Computed values

## GeBi2Te4, I replacing Te (I_Te) (3-fold site) in a sheet, 1/16 substitution
LDA results
remark: doubtful: it includes the strain energy of another functional's geometry
energy of substitution: -0.15 eV

## L12-ordered Au3Cu(111) slab, 11.5 Å thick film
GGA-PBE results
remark: doubtful: the k-mesh, or the interpolation on it, may be too coarse
work function Φ: 5.20 eV

## B4N3P(11-20) slab in P3m1, 6.7 Å thick film
GGA-PBEsol results
VBM depth below vacuum: 4.75 eV

## PdPtGe in Cm, As replacing Ge (As_Ge) (next to 4 Pd and 5 Pt), 1/9 substitution
GGA-PBEsol results
unit-cell parameter a: 6.673 Å
b-axis length: 11.50 Å
length of lattice vector c: 3.519 Å
average bond length at the dopant site (9 nearest neighbors): 2.554 Å
change in average atomic volume: 0.231 %

## Ga2AlP3 in P3m1, (11-20) surface, 3.9 Å film
HSE06@PBE results
electron affinity χ: 3.44 eV

## SnBiSbTe4 in C2/m
r²SCAN results
E_f: -0.06 eV/atom

## CuCd2ScS4 in I-42m
PET-OMat-S+D3(BJ) (machine-learned potential) results
mean atomic volume: 22.7 Å³/atom

## Li3Au in Fm-3m, neutral Au-on-Li antisite (Au_Li) (next to 4 Au and 4 Li), 32-atom host supercell, Au-rich regime
PET-OMat-S (machine-learned potential) results
E_f: -1.16 eV